Nb2Mn3Pt (R-3m, rhombohedral), Pd replacing Pt, 1 in 4 / r2SCAN / length of lattice vector a: 4.730 angstrom / c-axis length: 12.81 angstrom / mean distance between the dopant and its 12 nearest neighbours: 2.666 angstrom / change in cell volume per atom: -0.206 %
chalcopyrite CdGeAs2, Li replacing Ge, 25% Li / LDA (VWN) / calculated energy of the lowest unoccupied state relative to the highest occupied state: 0.000 eV